First-principles data

Calculations on Li-doped antipolar orthorhombic Pbca ZrO$_2$ with 6.25% Li on the cation sites and 4.69% charge-compensating O vacancies on the O sites (zero stress, one Zr$_{30}$Li$_2$O$_{61}$ special quasirandom structure (SQS)) with LDA (remark: not checked against measurements) yield a shortest edge length of the pseudo-cubic unit cell of 4.975 Å, a second-longest pseudocubic lattice parameter of 5.069 Å and a largest of the three pseudocubic cell lengths of 5.186 Å.
Calculations on the reaction CH3NH2* → CH2NH2* + H* on Al/Ni-terminated NiAl(110) with rev-vdW-DF2 (remark: not checked against measurements) yield a reaction energy E$_{rxn}$, non-interacting separate adsorbates of 0.62 eV.
With optB88-vdW//rev-vdW-DF2, we obtain for CH2OH adsorbed on Si-terminated hexagonal MoSi2(10-11) (remark: the same calculation in rev-vdW-DF2 missed its lab check; the surface itself rearranges) a ΔE$_f$ (vs. CH$_4$(g), H$_2$O(g), H$_2$(g)) of 0.75 eV.
Calculations on the gas-phase ligand exchange MoOCl3 + SiH3N(CH3)2 → MoO(N(CH3)2)Cl2 + SiH3Cl with transition-state theory with Eckart tunneling on ωB97M-V//ωB97X-D3(BJ) (remark: not checked against measurements; overstated, as the saddle lies below the reactants) yield a log10 of the reaction efficiency k/k$_{coll}$ at 100 °C in the high-pressure limit of -3.1, a log10 of the reaction efficiency k/k$_{coll}$ at 200 °C in the high-pressure limit of -3.9, a log10 of the reaction efficiency k/k$_{coll}$ at 300 °C in the high-pressure limit of -4.4 and a log10 of the reaction efficiency k/k$_{coll}$ at 400 °C in the high-pressure limit of -4.7.